Calculated properties

## Ga₅As₂Sb₃ in #160, (11-20) surface, 8.5 Å thick film
DFT-PBE results
electron affinity (EA): 3.96 eV

## Ni₂B in #140, (101) surface, 4.8 Å thick film
DFT-PBE results
work function φ: 5.00 eV

## InGaS₃ in #155, Sn on the In site, 1/6 substitution
DFT-PBEsol results
substitutional energy: 0.79 eV

## beta-BiI in C2/m, Si substituting for Bi (3-fold site), 1 in 12
rev-vdW-DF2 results
remark: doubtful
total magnetic moment per cell: 0.499 μ_B
maximum local spin moment: 0.086 μ_B

## CrB-type CaSi in Cmcm, (001) surface, 3.9 Å film
DFT-PBE results
density of states N(E) averaged over approximately E_F ± 0.2 eV: 1.254 states/eV per atom

## CuInAl in #216, (110) surface, 10.8 Å thick film
DFT (LDA) results
remark: doubtful
density of states N(E) averaged over approximately E_F ± 0.2 eV: 0.339 states/eV per atom

## C49 HfGe₂
DFT-r2SCAN results
density of states N(E) averaged over approximately E_F ± 0.4 eV: 0.272 states/eV per atom

## InGaPSb in #156, (11-20) surface, 6.3 Å thick film
DFT-PBEsol results
electron affinity (EA): 4.46 eV

## LuNaSSe in #109, (100) surface, 11.2 Å thick film
HSE06@PBE results
calculated VBM–CBM gap: 3.29 eV

## SnSi₅Ge₆ in #156
DFT-PBE results
lattice constant a: 4.036 Å
lattice constant c: 19.80 Å

## Ga₂TeSe in #187, Sb on the Te site, 1/8 substitution
PBE+D3(BJ) results
lattice constant a: 3.941 Å
lattice constant c: 16.05 Å
average distance from the impurity site to the 3 nearest atoms: 2.618 Å
volume change per atom: -0.893 %

## Ca2PbO4 in Pbam, (010) surface, 19.8 Å film
DFT-PBE results
surface energy σ: 0.97 J m-2